Relaxed structures from a DFT study of an extra F atom in amorphous Ti42C17N41

They can include metastable forms, forms that only their symmetry keeps from distorting, and reference structures, such as a clean host or a free molecule. Many lattices were held, and may come from another functional. Learned potentials proposed many of the starting structures, and made any amorphous part.

A cell of the glass with one added F atom (20 C, 1 F, 50 N and 50 Ti atoms), relaxed in r2SCAN:
121
Lattice="10.8793 0.173 -0.1257 0.1736 10.8803 -0.1732 -0.1271 -0.1739 11.0899" pbc="T T T"
C 9.704 4.59 0.015
Ti 3.76 5.278 0.086
N 0.285 0.493 0.224
N 1.966 8.885 0.221
N 8.472 1.015 0.319
Ti 1.413 6.993 0.442
N 5.979 2.281 0.511
Ti 3.987 2.413 0.636
N 5.622 5.922 0.723
Ti 2.271 10.819 0.732
Ti 9.329 7.543 0.794
Ti 6.511 4.199 0.948
Ti 6.293 7.741 0.852
N 9.629 9.49 1.021
N 6.611 10.027 0.977
C 9.277 5.149 1.232
N 4.089 10.313 1.497
Ti 9.914 0.423 1.641
N 2.965 6.51 1.621
Ti 7.071 1.054 1.808
C 4.143 3.996 1.845
N 2.394 1.837 1.882
Ti 3.119 8.583 1.996
N 0.37 7.377 2.065
C 10.227 5.014 2.245
N 7.807 7.61 2.269
N 0.625 4.568 2.5
N 1.886 10.185 2.525
Ti 4.648 5.957 2.553
N 5.074 7.974 2.589
Ti 5.642 9.9 2.684
C 8.501 2.213 2.764
Ti 8.196 5.864 2.93
N 5.304 1.183 2.968
Ti 2.359 3.347 3.018
Ti 8.841 9.119 3.046
C 10.63 7.786 3.068
N 6.623 4.687 3.151
Ti 3.202 0.601 3.333
N 9.412 2.712 3.396
Ti 1.656 6.47 3.361
Ti 5.299 2.996 3.464
N 10.2 10.829 3.531
N 7.379 10.569 3.571
N 2.546 8.093 3.939
Ti 1.004 9.62 4.101
Ti 10.53 4.559 4.235
N 3.647 2.571 4.381
N 4.532 10.096 4.418
C 3.706 5.847 4.501
N 1.178 3.087 4.703
Ti 4.515 8.082 4.656
Ti 10.699 1.631 4.768
N 8.762 5.803 4.794
N 1.707 0.316 5.109
Ti 5.751 0.628 5.11
N 0.86 5.858 5.131
Ti 10.215 7.404 5.056
F 6.386 7.522 5.139
Ti 8.629 10.64 5.11
N 6.398 2.569 5.23
Ti 7.231 4.376 5.195
N 8.863 8.79 5.197
C 4.558 5.406 5.391
Ti 2.37 2.021 5.855
N 0.783 8.644 5.932
N 10.183 3.641 5.978
Ti 2.135 7.237 5.984
Ti 3.382 10.348 6.073
N 9.568 1.062 6.227
C 5.51 5.054 6.23
Ti 7.911 6.874 6.429
Ti 4.831 3.021 6.488
C 8.948 3.673 6.529
N 7.008 0.199 6.563
N 4.222 1.047 6.596
Ti 1.219 4.416 6.562
C 4.031 8.321 6.616
Ti 7.622 2.145 6.953
N 2.932 3.382 7.195
C 8.094 4.535 7.243
C 9.747 7.246 7.333
Ti 10.598 9.249 7.364
N 2.095 6.053 7.464
Ti 10.521 2.276 7.552
C 3.487 8.91 7.689
N 6.88 8.193 7.911
C 1.627 1.072 8
Ti 7.329 10.039 8.012
N 5.719 2.662 8.178
C 6.776 6.895 8.192
Ti 6.296 4.861 8.279
C 0.357 4.212 8.387
C 0.545 0.376 8.596
Ti 3.577 1.694 8.567
Ti 2.864 4.68 8.713
N 8.535 2.014 8.77
Ti 0.576 6.465 8.765
Ti 4.787 7.418 8.757
N 0.956 8.471 8.76
Ti 2.284 9.899 8.94
N 9.159 9.723 9.033
Ti 8.73 7.704 9.054
Ti 8.873 3.968 9.187
N 4.523 5.548 9.176
C 0.123 3.306 9.422
N 6.418 10.751 9.477
Ti 9.559 0.714 9.812
Ti 6.724 2.083 9.805
N 7.131 4.012 10.132
Ti 1.331 1.707 10.163
N 3.162 3.147 10.161
N 1.96 5.712 10.153
N 3.1 0.431 10.314
N 10.341 7.172 10.268
Ti 10.891 9.216 10.426
N 4.861 8.265 10.451
C 10.57 3.708 10.599
N 7.709 7.753 10.717
Ti 4.962 10.104 10.745
Ti 7.883 9.835 10.798

A cell of the glass after its guest was taken out (20 C, 50 N and 50 Ti atoms), relaxed in r2SCAN:
120
Lattice="10.8793 0.173 -0.1257 0.1736 10.8803 -0.1732 -0.1271 -0.1739 11.0899" pbc="T T T"
C 9.716 4.586 0.014
Ti 3.765 5.276 0.082
N 0.283 0.497 0.221
N 1.976 8.883 0.22
N 8.472 1.02 0.319
N 5.979 2.276 0.502
Ti 1.407 6.987 0.453
Ti 3.99 2.413 0.625
N 5.62 5.931 0.727
Ti 2.276 10.835 0.717
Ti 9.348 7.549 0.83
Ti 6.502 4.197 0.947
Ti 6.306 7.742 0.868
N 9.639 9.501 1.025
N 6.614 10.02 0.988
C 9.286 5.151 1.226
N 4.083 10.308 1.494
Ti 9.918 0.43 1.647
N 2.966 6.514 1.627
Ti 7.069 1.054 1.809
C 4.147 3.998 1.834
N 2.397 1.845 1.866
Ti 3.082 8.614 1.954
N 0.39 7.398 2.083
C 10.227 5.03 2.248
N 7.793 7.591 2.272
N 0.631 4.601 2.51
Ti 4.627 5.958 2.543
N 1.867 10.194 2.516
N 5.09 7.966 2.643
Ti 5.633 9.908 2.694
C 8.498 2.217 2.759
Ti 8.206 5.851 2.925
N 5.292 1.189 2.952
Ti 2.369 3.356 3.009
Ti 8.809 9.129 3.039
N 6.635 4.671 3.137
C 10.609 7.789 3.063
Ti 3.199 0.612 3.319
N 9.407 2.718 3.392
Ti 1.655 6.452 3.386
Ti 5.308 3 3.45
N 10.177 10.831 3.542
N 7.368 10.595 3.568
N 2.484 8.13 3.947
Ti 0.979 9.659 4.105
Ti 10.525 4.571 4.239
N 3.647 2.588 4.365
N 4.514 10.119 4.412
C 3.659 5.855 4.5
Ti 4.317 8.112 4.563
N 1.174 3.106 4.696
Ti 10.678 1.651 4.779
N 8.737 5.801 4.816
N 1.696 0.339 5.104
Ti 5.748 0.639 5.105
N 0.828 5.877 5.15
Ti 10.181 7.446 5.051
N 8.726 8.724 5.128
Ti 8.617 10.606 5.111
N 6.387 2.572 5.223
Ti 7.239 4.374 5.17
C 4.574 5.483 5.362
Ti 2.376 2.043 5.831
N 0.716 8.681 5.928
N 10.182 3.612 5.968
Ti 2.077 7.266 6.026
Ti 3.374 10.38 6.086
N 9.555 1.041 6.232
C 5.557 5.146 6.183
Ti 4.838 3.051 6.475
C 8.947 3.632 6.522
N 6.998 0.181 6.567
N 4.23 1.077 6.587
Ti 1.212 4.417 6.563
Ti 8.057 6.693 6.597
C 4.037 8.318 6.554
Ti 7.62 2.133 6.951
N 2.937 3.397 7.18
C 8.11 4.522 7.232
C 9.808 7.237 7.369
Ti 10.633 9.268 7.431
N 2.089 6.049 7.472
Ti 10.521 2.253 7.551
C 3.542 8.89 7.664
N 6.925 8.126 7.859
C 1.648 1.048 7.985
Ti 7.334 10.005 8.005
N 5.724 2.675 8.168
Ti 6.297 4.845 8.308
C 6.804 6.861 8.274
C 0.356 4.197 8.389
Ti 3.586 1.705 8.544
C 0.57 0.342 8.582
Ti 2.859 4.67 8.716
N 8.535 2.01 8.767
Ti 0.597 6.447 8.791
Ti 4.813 7.404 8.771
N 1.003 8.459 8.775
Ti 2.335 9.884 8.925
N 9.173 9.723 9.042
Ti 8.766 7.711 9.108
Ti 8.889 3.967 9.178
N 4.522 5.535 9.17
C 0.129 3.28 9.421
N 6.431 10.718 9.467
Ti 9.556 0.721 9.825
Ti 6.728 2.089 9.799
Ti 1.346 1.68 10.142
N 3.161 3.138 10.146
N 7.136 4.011 10.13
N 1.965 5.702 10.164
N 3.122 0.419 10.305
N 10.353 7.178 10.293
N 4.858 8.26 10.452
C 10.573 3.699 10.594
Ti 0.03 9.053 10.566
N 7.714 7.758 10.728
Ti 4.972 10.098 10.746
Ti 7.888 9.838 10.805

A cell of the glass after its guest was taken out (20 C, 50 N and 50 Ti atoms), relaxed in r2SCAN:
120
Lattice="10.8793 0.173 -0.1257 0.1736 10.8803 -0.1732 -0.1271 -0.1739 11.0899" pbc="T T T"
N 0.42 0.362 0.064
Ti 3.763 5.316 0.127
N 2.012 8.778 0.345
N 8.679 1.009 0.371
N 5.903 2.084 0.536
Ti 3.908 2.397 0.505
Ti 1.438 6.939 0.521
N 5.615 5.95 0.71
Ti 2.353 10.79 0.681
Ti 9.307 7.529 0.816
Ti 6.345 7.706 0.877
N 9.763 9.456 0.875
Ti 6.38 4.133 0.961
C 9.713 5.153 1.007
N 6.726 10.086 1.06
Ti 10.152 0.281 1.553
N 4.147 10.424 1.62
Ti 7.207 1.207 1.661
N 3.069 6.515 1.679
N 2.405 1.825 1.805
C 4.229 3.948 1.812
Ti 3.176 8.571 2.031
C 10.587 5.065 2.064
N 7.886 7.039 2.085
N 0.35 7.394 2.234
N 1.681 10.191 2.434
C 8.392 2.739 2.526
N 0.943 4.712 2.559
Ti 8.418 5.207 2.627
Ti 4.807 5.869 2.606
N 5.325 8.011 2.692
Ti 5.641 10.013 2.683
Ti 2.636 3.31 2.961
N 6.472 4.64 3.081
C 10.71 7.916 3.132
N 9.244 3.153 3.328
Ti 2.951 0.51 3.366
Ti 5.632 2.806 3.451
Ti 2.062 6.347 3.465
N 9.988 0.32 3.552
N 6.579 0.761 3.556
Ti 7.575 7.646 3.901
N 2.571 8.163 3.947
Ti 0.831 9.839 4.095
N 3.796 2.244 4.222
Ti 10.588 4.801 4.162
N 4.484 10.178 4.434
Ti 10.616 1.93 4.633
C 3.648 5.78 4.565
N 8.691 6.054 4.595
Ti 8.503 10.893 4.588
N 1.237 3.258 4.699
Ti 4.564 8.085 4.712
N 8.638 9.021 4.71
N 1.619 0.442 5.03
Ti 6.755 4.93 5.067
N 0.77 6.112 5.104
N 6.364 7.059 5.201
Ti 10.13 7.617 5.234
Ti 5.536 0.741 5.308
N 6.296 2.84 5.328
C 4.416 5.401 5.579
Ti 2.394 2.117 5.755
N 9.309 1.275 5.924
N 10.147 3.845 5.918
N 0.693 8.89 5.906
Ti 2.05 7.433 5.998
Ti 3.26 10.4 6.091
N 6.964 0.206 6.42
Ti 1.226 4.558 6.492
Ti 4.82 3.114 6.606
C 8.991 3.838 6.602
C 5.149 5.152 6.615
Ti 7.89 6.725 6.647
C 4.032 8.398 6.615
N 4.136 1.091 6.694
Ti 7.654 2.222 6.832
C 7.981 4.633 7.141
N 2.848 3.425 7.156
C 9.749 7.424 7.265
Ti 10.448 2.284 7.368
N 2.12 6.148 7.43
Ti 10.668 9.372 7.499
C 3.528 8.986 7.7
C 1.607 1.041 7.945
N 6.936 8.234 7.933
Ti 7.406 10.101 7.961
N 5.655 2.71 8.251
C 0.413 4.311 8.328
C 0.448 0.38 8.408
Ti 6.21 4.931 8.428
C 6.706 6.99 8.357
Ti 3.48 1.755 8.511
N 8.467 1.945 8.65
Ti 2.875 4.744 8.677
Ti 0.646 6.482 8.821
N 1.067 8.497 8.769
Ti 4.734 7.483 8.876
Ti 2.325 10.047 8.867
N 9.216 9.768 9.036
Ti 8.838 3.961 9.079
Ti 8.792 7.77 9.079
C 0.08 3.269 9.152
N 4.485 5.625 9.318
N 6.516 10.736 9.477
Ti 6.707 2.084 9.748
Ti 9.609 0.769 9.772
Ti 1.248 1.75 10.098
N 3.072 3.172 10.093
N 7.145 3.959 10.143
N 1.97 5.735 10.168
N 3.187 0.426 10.306
N 10.381 7.187 10.305
C 10.579 3.358 10.41
N 4.886 8.369 10.534
Ti 0.162 8.987 10.528
N 7.742 7.804 10.721
Ti 8.001 9.839 10.832
Ti 5.089 10.219 10.778
C 9.779 4.356 10.881

A cell of the glass after its guest was taken out (20 C, 50 N and 50 Ti atoms), relaxed in r2SCAN:
120
Lattice="10.8793 0.173 -0.1257 0.1736 10.8803 -0.1732 -0.1271 -0.1739 11.0899" pbc="T T T"
C 9.896 4.346 -0.148
N 8.344 1.174 0.03
N 0.293 0.488 0.071
Ti 3.724 5.314 0.164
N 5.789 2.235 0.251
Ti 3.858 2.392 0.566
Ti 1.342 6.988 0.62
N 1.839 8.906 0.593
N 5.603 5.951 0.687
Ti 6.295 7.745 0.807
Ti 6.385 4.22 0.903
Ti 9.31 7.805 0.898
N 9.585 9.671 0.858
N 6.568 10.132 0.928
Ti 2.087 10.863 1.003
C 9.531 4.753 1.131
Ti 6.88 1.21 1.439
Ti 9.903 0.569 1.46
N 3.022 6.482 1.679
N 3.975 10.373 1.683
C 4.213 3.977 1.816
Ti 3.389 8.487 1.84
N 2.425 1.843 2.023
C 10.41 4.899 2.179
N 7.952 7.341 2.228
N 0.213 7.422 2.233
C 8.425 2.059 2.521
N 0.849 4.719 2.591
Ti 4.753 5.951 2.612
N 5.291 7.949 2.607
N 0.657 10.771 2.644
Ti 8.384 5.566 2.727
Ti 5.779 9.918 2.721
N 9.524 2.234 3.005
Ti 2.524 3.448 3.001
N 6.632 4.709 2.999
N 5.564 1.146 3.074
C 10.728 7.884 3.294
Ti 3.546 0.745 3.403
Ti 1.817 6.541 3.411
Ti 5.484 3.039 3.458
N 2.659 8.41 3.647
N 7.449 10.124 3.853
Ti 7.88 8.124 4.064
Ti 1.229 9.512 4.099
Ti 0.242 1.358 4.202
Ti 10.651 4.793 4.272
N 3.773 2.698 4.401
C 3.677 6.101 4.528
N 4.736 10.113 4.474
N 8.868 5.972 4.635
N 1.172 3.093 4.727
Ti 4.816 8.065 4.699
N 2.059 0.341 4.892
Ti 5.896 0.677 5.139
Ti 6.879 5.034 5.06
N 6.605 7.197 5.105
N 6.445 2.8 5.186
N 1.021 5.944 5.207
Ti 10.45 7.535 5.249
Ti 8.731 10.611 5.183
N 10.102 0.933 5.506
C 4.436 5.506 5.469
N 8.985 8.848 5.72
Ti 2.433 2.088 5.751
N 0.998 8.778 5.973
N 10.254 3.95 6.078
Ti 2.364 7.291 6.105
Ti 3.534 10.393 6.056
Ti 4.779 3.162 6.33
C 5.188 5.21 6.483
N 7.238 0.451 6.566
N 4.344 1.109 6.561
Ti 1.289 4.545 6.611
C 9.078 3.873 6.682
Ti 8.07 6.809 6.651
C 4.234 8.372 6.653
Ti 7.383 2.473 6.912
C 7.973 4.651 7.057
Ti 10.275 2.156 7.188
N 2.887 3.391 7.219
Ti 10.715 9.348 7.428
C 9.925 7.154 7.489
N 2.267 6.188 7.599
C 3.598 8.967 7.676
C 1.742 0.974 7.877
N 7.065 8.169 7.877
Ti 7.44 10.051 7.921
N 5.744 2.777 8.101
C 6.599 7.005 8.246
C 0.536 0.378 8.314
Ti 6.224 4.887 8.295
Ti 3.546 1.802 8.399
N 8.588 2.053 8.512
C 0.438 4.474 8.472
Ti 2.795 4.645 8.808
Ti 2.382 10.041 8.843
Ti 0.643 6.533 8.886
Ti 4.537 7.31 8.862
N 1.052 8.591 8.892
C 0.108 3.259 9.029
Ti 8.946 4.102 9.009
N 9.213 9.772 8.996
Ti 8.825 7.766 9.133
N 4.472 5.465 9.334
N 6.355 10.54 9.343
Ti 9.548 0.82 9.686
Ti 6.85 2.197 9.723
Ti 1.242 1.731 9.982
N 3.017 3.092 10.132
N 7.203 4.028 10.1
C 10.544 3.258 10.321
N 1.945 5.744 10.301
N 3.018 0.362 10.428
N 10.382 7.283 10.411
N 4.662 8.252 10.584
Ti 0.105 9.103 10.575
N 7.704 7.814 10.716
Ti 7.848 9.893 10.692
Ti 4.885 10.123 10.712

A cell of the glass after its guest was taken out (20 C, 50 N and 50 Ti atoms), relaxed in r2SCAN:
120
Lattice="10.8793 0.173 -0.1257 0.1736 10.8803 -0.1732 -0.1271 -0.1739 11.0899" pbc="T T T"
C 9.802 4.633 -0.055
Ti 3.781 5.315 0.106
N 0.313 0.56 0.21
N 8.457 1.096 0.175
N 5.799 2.047 0.304
N 1.975 8.953 0.371
Ti 3.876 2.436 0.545
Ti 1.396 7.015 0.485
N 5.63 5.965 0.669
Ti 6.295 7.803 0.786
N 9.69 9.595 0.839
Ti 2.184 0.063 0.891
Ti 6.346 4.126 0.89
Ti 9.31 7.693 0.857
N 6.672 10.091 0.965
C 9.461 5.214 1.159
Ti 9.87 0.477 1.546
Ti 7.01 1.199 1.594
N 3.041 6.5 1.603
N 3.998 10.399 1.666
C 4.213 3.983 1.813
Ti 3.362 8.508 1.827
N 2.407 1.804 1.994
N 0.291 7.447 2.106
C 10.395 5.083 2.162
N 7.856 7.403 2.197
N 0.798 4.696 2.484
C 8.478 2.316 2.625
Ti 4.775 5.941 2.561
N 5.232 7.979 2.585
Ti 5.684 9.962 2.642
Ti 8.27 5.646 2.779
N 5.506 1.154 3.035
Ti 2.466 3.392 3.032
N 6.596 4.682 3.102
C 10.708 7.795 3.146
N 9.39 2.791 3.273
Ti 1.802 6.575 3.31
Ti 3.464 0.754 3.433
N 10.458 10.985 3.355
Ti 5.413 2.995 3.46
N 2.512 8.458 3.54
N 7.347 10.203 3.769
Ti 7.774 8.262 3.99
Ti 10.646 4.735 4.177
Ti 1.065 9.609 4.176
N 3.739 2.604 4.389
C 3.711 6.102 4.515
N 4.628 10.118 4.475
Ti 10.765 1.779 4.599
N 1.263 3.172 4.685
N 8.837 5.987 4.666
Ti 4.816 8.079 4.677
N 1.888 0.329 4.882
Ti 8.862 10.665 4.871
N 0.994 5.938 5.119
Ti 10.374 7.452 5.122
Ti 5.883 0.568 5.155
N 6.448 2.611 5.216
Ti 7.161 4.512 5.162
N 6.574 7.5 5.164
C 4.504 5.505 5.393
N 9.058 8.91 5.426
Ti 2.376 2.018 5.859
N 10.198 3.787 5.869
N 1.016 8.773 5.932
N 9.616 1.218 6.005
Ti 2.3 7.222 6.01
Ti 3.41 10.3 6.037
C 5.363 5.012 6.244
Ti 4.848 2.966 6.446
C 8.947 3.793 6.381
N 7.201 0.247 6.503
Ti 1.266 4.447 6.532
Ti 8.036 6.838 6.53
N 4.236 1.001 6.617
C 4.16 8.302 6.626
Ti 7.677 2.207 6.839
N 2.929 3.351 7.216
C 8.101 4.596 7.177
Ti 10.461 2.405 7.424
C 9.908 7.281 7.384
Ti 10.769 9.292 7.422
N 2.139 6.062 7.462
C 3.64 8.859 7.719
C 1.521 1.072 7.877
N 7.003 8.15 7.944
Ti 7.48 10.004 7.887
N 5.77 2.657 8.118
Ti 6.295 4.824 8.243
C 0.359 4.274 8.338
C 6.903 6.85 8.26
C 0.439 0.452 8.455
Ti 3.519 1.696 8.534
N 8.619 2.083 8.639
Ti 2.933 4.706 8.702
Ti 0.659 6.466 8.787
Ti 4.968 7.447 8.753
N 1.145 8.538 8.81
N 9.254 9.733 8.975
N 4.565 5.586 9.146
Ti 8.854 7.74 9.078
Ti 8.869 4.033 9.163
C 0.148 3.324 9.333
N 6.497 10.685 9.343
Ti 2.876 9.227 9.534
Ti 9.622 0.752 9.668
Ti 6.792 2.046 9.711
Ti 1.288 1.644 10.018
N 3.109 3.173 10.089
N 7.128 3.958 10.102
N 2.001 5.775 10.164
N 3.083 0.411 10.308
N 10.401 7.263 10.318
N 4.635 8.452 10.424
C 10.623 3.715 10.51
Ti 0.114 9.137 10.495
N 7.725 7.821 10.701
Ti 7.93 9.879 10.723
Ti 5.113 10.45 10.743

A cell of the glass with one added F atom (20 C, 1 F, 50 N and 50 Ti atoms), relaxed in r2SCAN:
121
Lattice="10.8793 0.173 -0.1257 0.1736 10.8803 -0.1732 -0.1271 -0.1739 11.0899" pbc="T T T"
C 9.843 4.563 -0.13
N 8.435 1.022 0.142
N 0.292 0.47 0.215
N 5.742 2.025 0.175
Ti 3.735 5.252 0.172
N 1.861 8.861 0.541
Ti 3.847 2.353 0.564
Ti 6.322 3.944 0.605
Ti 1.347 6.93 0.586
Ti 2.33 10.828 0.711
N 5.688 5.842 0.776
Ti 6.299 7.626 0.84
Ti 9.286 7.614 0.891
N 9.625 9.548 0.874
N 6.637 10.142 0.93
C 9.556 5.185 1.084
Ti 9.826 0.446 1.521
Ti 6.973 1.254 1.508
N 4.039 10.323 1.593
N 3.023 6.453 1.682
C 4.233 3.9 1.85
Ti 3.325 8.432 1.853
N 2.406 1.718 1.981
N 7.57 3.272 1.95
C 10.444 5.047 2.123
N 0.202 7.338 2.229
N 7.895 7.218 2.253
N 0.831 4.648 2.526
C 8.483 2.512 2.568
Ti 4.82 5.868 2.634
N 5.259 7.947 2.614
Ti 5.642 9.943 2.583
Ti 8.236 5.39 2.702
Ti 2.474 3.309 3.037
N 5.712 1.083 3.113
C 10.667 7.787 3.265
Ti 3.396 0.631 3.415
N 9.431 2.9 3.385
Ti 5.462 3.035 3.445
Ti 1.805 6.582 3.389
F 7.669 9.83 3.424
N 10.228 0.163 3.511
N 6.373 4.91 3.548
N 2.409 8.504 3.519
Ti 8.268 7.921 4.049
Ti 10.594 4.702 4.174
Ti 0.973 9.557 4.293
N 3.804 2.518 4.378
Ti 10.688 1.839 4.524
N 4.734 10.062 4.463
C 3.782 6.185 4.596
N 1.259 3.136 4.705
N 8.857 5.976 4.652
Ti 5.058 8.074 4.758
Ti 8.921 10.704 4.808
N 1.933 0.276 4.857
N 1.085 5.901 5.142
N 6.831 7.715 5.226
Ti 5.666 0.731 5.255
N 6.461 2.676 5.271
Ti 7.165 4.501 5.258
Ti 10.491 7.346 5.398
C 4.545 5.599 5.501
N 9.485 9.121 5.458
Ti 2.406 2.009 5.798
N 9.565 1.229 5.961
N 10.232 3.827 5.962
Ti 3.43 10.248 6.011
Ti 2.409 7.206 6.095
N 1.177 8.747 6.054
N 7.132 0.151 6.294
C 5.429 5.115 6.344
Ti 4.842 3.092 6.486
Ti 1.296 4.452 6.537
N 4.233 1.014 6.611
C 9.024 3.771 6.556
Ti 7.963 6.71 6.644
C 4.267 8.331 6.69
Ti 7.755 2.111 6.769
N 2.932 3.359 7.187
C 8.103 4.605 7.251
Ti 10.524 2.298 7.417
C 9.87 7.18 7.408
Ti 10.658 9.341 7.398
N 2.246 6.1 7.573
C 3.642 8.934 7.706
Ti 7.457 9.982 7.841
C 1.603 1.039 7.885
N 7.033 8.132 7.937
N 5.704 2.626 8.12
C 6.64 6.93 8.313
C 0.48 0.338 8.421
C 0.467 4.258 8.366
Ti 6.255 4.857 8.358
Ti 3.535 1.678 8.465
N 8.565 1.911 8.587
Ti 2.804 4.612 8.789
Ti 0.621 6.51 8.839
N 1.036 8.492 8.846
Ti 2.306 9.976 8.774
Ti 4.612 7.298 8.874
N 9.219 9.695 8.984
Ti 8.876 3.897 9.105
Ti 8.798 7.693 9.107
C 0.112 3.272 9.257
N 4.509 5.422 9.324
N 6.435 10.605 9.287
Ti 6.744 1.879 9.582
Ti 9.597 0.684 9.688
N 7.135 3.874 10.021
Ti 1.243 1.67 10.066
N 2.998 3.073 10.147
N 3.037 0.337 10.33
N 1.946 5.701 10.26
N 10.376 7.204 10.354
C 10.617 3.508 10.491
N 4.791 8.235 10.56
Ti 0.11 9.031 10.587
N 7.717 7.753 10.734
Ti 7.89 9.811 10.718
Ti 4.976 10.125 10.69

A cell of the glass after its guest was taken out (20 C, 50 N and 50 Ti atoms), relaxed in r2SCAN:
120
Lattice="10.8793 0.173 -0.1257 0.1736 10.8803 -0.1732 -0.1271 -0.1739 11.0899" pbc="T T T"
C 9.857 4.536 -0.145
N 8.448 1.02 0.092
N 0.296 0.445 0.158
N 5.74 1.976 0.242
Ti 3.73 5.236 0.202
N 1.895 8.861 0.473
Ti 3.825 2.309 0.559
Ti 6.291 3.929 0.615
Ti 1.365 6.938 0.569
Ti 2.309 10.823 0.662
N 5.67 5.843 0.8
Ti 6.306 7.632 0.879
Ti 9.308 7.601 0.9
N 9.636 9.545 0.87
N 6.672 10.109 0.974
C 9.603 5.146 1.08
Ti 9.839 0.46 1.483
Ti 7.074 1.236 1.532
N 4.054 10.395 1.59
N 3.036 6.474 1.7
Ti 3.339 8.466 1.806
N 7.573 3.28 1.93
C 4.249 3.862 1.894
N 2.324 1.693 1.96
C 10.511 5.035 2.103
N 7.903 7.139 2.243
N 0.226 7.311 2.187
C 8.548 2.555 2.527
N 0.882 4.658 2.548
N 5.271 7.988 2.628
Ti 5.607 10.017 2.59
Ti 8.294 5.285 2.685
Ti 4.833 5.862 2.659
Ti 2.564 3.224 3.029
C 10.636 7.753 3.207
N 6.238 0.934 3.288
Ti 5.574 2.953 3.418
N 9.432 2.993 3.381
Ti 1.814 6.668 3.381
N 2.318 8.679 3.406
N 10.124 0.246 3.463
Ti 3.057 0.427 3.47
N 6.38 4.853 3.558
Ti 8.302 7.812 4.002
Ti 10.632 4.734 4.175
N 3.84 2.197 4.263
Ti 0.795 9.573 4.298
N 4.599 10.12 4.435
Ti 10.725 1.885 4.544
C 3.797 6.261 4.609
N 1.325 3.186 4.734
N 8.866 6.005 4.68
Ti 8.851 10.8 4.733
Ti 5.064 8.144 4.762
N 1.701 0.317 4.939
N 1.099 5.944 5.14
Ti 5.592 0.73 5.226
N 6.847 7.817 5.196
N 9.526 9.171 5.21
N 6.399 2.701 5.334
Ti 7.125 4.498 5.289
Ti 10.503 7.373 5.401
C 4.554 5.661 5.515
Ti 2.433 2.018 5.824
N 9.526 1.233 5.937
N 10.231 3.803 5.935
Ti 2.409 7.226 6.121
N 1.154 8.746 6.059
Ti 3.324 10.274 6.076
N 7.093 0.14 6.269
C 5.398 5.127 6.37
C 9.013 3.763 6.537
Ti 1.313 4.473 6.529
Ti 4.874 3.068 6.59
Ti 7.947 6.732 6.637
N 4.182 1.015 6.663
C 4.262 8.394 6.683
Ti 7.756 2.072 6.763
N 2.941 3.376 7.181
C 8.119 4.621 7.251
Ti 10.515 2.294 7.406
C 9.842 7.238 7.373
Ti 10.665 9.324 7.417
N 2.247 6.099 7.579
C 3.633 8.93 7.732
Ti 7.427 9.992 7.843
C 1.617 1.011 7.882
N 7.013 8.143 7.943
N 5.683 2.617 8.197
C 0.464 4.265 8.346
C 6.651 6.933 8.331
C 0.477 0.337 8.403
Ti 6.261 4.89 8.392
Ti 3.532 1.636 8.531
N 8.561 1.898 8.563
Ti 2.832 4.615 8.79
Ti 0.619 6.475 8.848
N 1.025 8.472 8.835
Ti 2.293 9.963 8.806
Ti 4.643 7.331 8.925
N 9.207 9.684 8.975
Ti 8.879 3.888 9.093
Ti 8.785 7.687 9.11
C 0.111 3.269 9.227
N 6.421 10.603 9.307
N 4.516 5.45 9.355
Ti 6.785 1.859 9.643
Ti 9.602 0.661 9.652
N 7.137 3.86 10.038
Ti 1.227 1.676 10.066
N 3.013 3.083 10.154
N 3.061 0.373 10.305
N 1.949 5.689 10.255
N 10.372 7.185 10.343
C 10.631 3.482 10.471
N 4.801 8.254 10.605
Ti 0.101 9.015 10.576
N 7.722 7.747 10.749
Ti 7.893 9.795 10.719
Ti 5.003 10.162 10.716
